DFT results

Crystal; System; Functional; Remark; Isotropic hyperfine coupling constant of ¹⁷⁷Hf [MHz]; ¹⁷⁷Hf anisotropic hyperfine parameter b (A∥ = a + 2b) [MHz]
ferroelectric orthorhombic hafnium oxide; N_O-Sc_Hf, charge +1, spin 1/2, on the O site with 3 Hf at a mean 2.10 Å, about C1 symmetry, nucleus: Hf with 7 O at 2.09 to 2.29 Å, 3.08 Å from the atom with the most spin; HSE06; "the electron may be partly the host's own; the isotropic part lacks core polarization"; 26.1; 2.42